Computed values

1. the reaction CH3C(CH2)CH3* → CH3C(CH2)CH2* + H* on Al-terminated NiAl(100): rev-vdW-DF2 stretched C-H bond length in the TS geometry (bond breaking) 1.57 Å, magnitude of the imaginary frequency at the transition state in the rigid-slab approximation 1242 cm-1, net atomic Bader charges summed over the adsorbate in the transition state -2.10 e, ZPE(TS) − ZPE(reactant state) -0.18 eV
2. cyclo[C(CH3)CCCHCH(O)](ads) + O(ads) → cyclo[C(CH2)CCCHCH(O)](ads) + OH(ads) on Ir(100): rev-vdW-DF2 stretched C-H bond length in the TS geometry (bond breaking) 1.43 Å, transition-state H–O distance for the bond being formed 1.17 Å, magnitude of the imaginary frequency at the transition state in the rigid-slab approximation 1294 cm-1, net atomic Bader charges summed over the adsorbate in the transition state -1.46 e, ZPE(TS) − ZPE(reactant state) -0.15 eV
3. decomposition of adsorbed Mo(acac)2 to adsorbed Mo(CH3C(O)CHC(CH2)O)(acac) and adsorbed atomic hydrogen on Mo(111), acac: acetylacetonate: rev-vdW-DF2 stretched C-H bond length in the TS geometry (bond breaking) 1.51 Å, magnitude of the imaginary frequency at the transition state in the rigid-slab approximation 821 cm-1, net atomic Bader charges summed over the adsorbate in the transition state -1.97 e, ZPE(TS) − ZPE(reactant state) -0.10 eV
4. the reaction CH3CH(CH3)OH* → CH3C(CH3)OH* + H* on Rh(111) precovered with 3.0 CH2CHCH2 per nm², 1.01 nm² cell: rev-vdW-DF2 stretched C-H bond length in the TS geometry (bond breaking) 1.54 Å, magnitude of the imaginary frequency at the transition state in the rigid-slab approximation 801 cm-1, net atomic Bader charges summed over the adsorbate in the transition state -0.01 e, ZPE(TS) − ZPE(reactant state) -0.15 eV
5. the reaction CH3C(CH)N* → CH2C(CH)N* + H* on Co/Si-terminated CoSi2(110): rev-vdW-DF2 stretched C-H bond length in the TS geometry (bond breaking) 1.74 Å, magnitude of the imaginary frequency at the transition state in the rigid-slab approximation 620 cm-1, net atomic Bader charges summed over the adsorbate in the transition state -2.29 e, ZPE(TS) − ZPE(reactant state) -0.18 eV